NiPt3Ag2 [P-3m1]; r2SCAN; interband ε2 (3 eV): 11; interband ε2 (5 eV): 5.0
SrYSi3 [Cmcm]; r2SCAN; plasma frequency: 3.84 eV; rms Fermi velocity: 4.93 ×10⁵ m/s; resistivity times mean free path: 18.1 ×10⁻¹⁶ Ω m²; lowest plasma frequency: 2.43 eV; highest plasma frequency: 5.15 eV; resistivity times mean free path along best axis: 11.2 ×10⁻¹⁶ Ω m²
V<sub>2</sub>W<sub>4</sub>Mo [P1, no. 1]; r2SCAN; mean Bader charge (V): 0.76 e; mean Bader charge (W): -0.35 e; mean Bader charge (Mo): -0.11 e
ordered Pt<sub>3</sub>In<sub>0.75</sub>Ga<sub>0.25</sub> [P4/mmm, no. 123]; r2SCAN; electrons per atom (filled shells, Ga 4s): 1.3; band centre from the Fermi level (filled shells, Ga 4s): -6.75 eV; electrons per atom (filled shells, Ga 4p): 2.1; band centre from the Fermi level (filled shells, Ga 4p): -4.94 eV
Mn<sub>2</sub>Fe<sub>3</sub>Ge [I4<sub>1</sub>/amd, no. 141]; r2SCAN; shear modulus: 65.3 GPa; Young's modulus: 169 GPa; Poisson ratio: 0.29; density: 7.84 g/cm³; hydrostatic bulk modulus: 134 GPa; universal anisotropy index: 3.3
InMoS<sub>2</sub> [P6<sub>3</sub>/mmc, no. 194]; HSE06; theoretical band gap: 0.0 eV
TbNiAl [P-62m, no. 189]; r2SCAN; mean Bader charge (Tb): 1.37 e; mean Bader charge (Ni): -1.97 e; mean Bader charge (Al): 0.60 e
La<sub>10</sub>Ge<sub>3</sub>P<sub>3</sub> [P-62m, no. 189]; r2SCAN; electrons per atom (filled shells, Ge 4p): 3.0; band centre from the Fermi level (filled shells, Ge 4p): -1.68 eV; electrons per atom (filled shells, P 3p): 3.7; band centre from the Fermi level (filled shells, P 3p): -2.80 eV
Mn(CO<sub>3</sub>)(SO<sub>4</sub>) [P2<sub>1</sub>/m, no. 11]; r2SCAN+U+rVV10; field gradient Vzz (Mn): 4.37 ×10²¹ V/m²; field gradient's asymmetry (Mn): 0.41; quadrupole coupling size (Mn): 34.9 MHz; highest NQR line (Mn): 10.2 MHz; field gradient Vzz (C): -2.26 ×10²¹ V/m²; field gradient's asymmetry (C): 0.96
Ca<sub>2</sub>TiSn<sub>2</sub>O<sub>8</sub> [C2/m, no. 12]; r2SCAN; electrons per atom (filled shells, O 2p): 5.1; band centre from the valence band top (filled shells, O 2p): -1.74 eV
Zn<sub>3</sub>Ga<sub>3</sub>Al [R-3, no. 148]; r2SCAN; mean Bader basin volume (Zn): 15.2 Å³; mean Bader basin volume (Ga): 17.4 Å³; mean Bader basin volume (Al): 13.3 Å³
YNi<sub>4</sub>ZnAl<sub>2</sub> [R-3m, no. 166]; r2SCAN; electrons per atom (filled shells, Y 4d): 2.1; band centre from the Fermi level (filled shells, Y 4d): -1.93 eV; electrons per atom (filled shells, Ni 3d): 9.0; band centre from the Fermi level (filled shells, Ni 3d): -1.90 eV; electrons per atom (filled shells, Zn 3d): 9.9; band centre from the Fermi level (filled shells, Zn 3d): -7.55 eV